First-principles data

With r²SCAN molecular dynamics, we obtain for the Mo recoil in molybdenum sulfide (MoS2) (2H stacking, CN = 6 (S), N = 150 atoms, T = 0 K, lattice from r2SCAN+rVV10, recoil tilted ~3° from [0001], 48° from the vector to a bonded atom, impact parameter b = 0.2 Å for the S 4.7 Å downrange, E_PKA = 15.7 eV, single run) a residual Mo vacancy count of 1, a residual S vacancy count of 0.00, a total number of atoms left in interstitial, off-lattice or antisite positions of 1, a number of atoms that replaced another atom of the same element of 0.00 and a final PKA displacement of 2.3 Å.

With DFT (r2SCAN), we obtain for Al_Hf-Ta_Hf in hafnium zirconium oxide (HfZrO4) (space group Pc) (polar orthorhombic, layer-by-layer Hf/Zr ordering on (001), defect charge 0) (remark: such values missed their lab check) an initial-state O 1s core-level binding energy shift relative to the pristine crystal for an atom 3.7 Å from the defect center (higher value of 2 inequivalent site types at that distance) of 0.52 eV.